Simulation summary

PET-OMat-S (machine-learned potential) gives FeTlB2O6 (space group R-3) (remark: not the ground state; without LO-TO splitting) a maximum zone-center phonon frequency (no LO-TO splitting) of 1178 1/cm.
PBEsol gives CuAgBa2 (space group R3m) ((11-20)-plane biaxial strain: -2%) (remark: without LO-TO splitting) a maximum zone-center phonon frequency (no LO-TO splitting) of 159 1/cm.